crystal, theory, remark, jump rate per path along the easiest diffusion direction at 25 °C [s⁻¹], jump rate per path along the easiest diffusion direction at 100 °C [s⁻¹], jump rate per path along the easiest diffusion direction at 250 °C [s⁻¹], jump rate per path along the easiest diffusion direction at 400 °C [s⁻¹]
a single Mn adatom on Cu(111) under 3% of biaxial compression, transition-state theory on RPBE with r2SCAN+rVV10's prefactor, "not checked against measurements; only a scale, as the barrier is under 3 kT", 7e+11, 8.2e+11, 9.8e+11, 1.1e+12
individual Ta adatom on Al(111) at +3% (tensile) in-plane biaxial strain, transition-state theory on PBEsol, "not checked against measurements; the prefactor is assumed, and may be tenfold off", 100000, 4.8e+06, 4e+08, 5e+09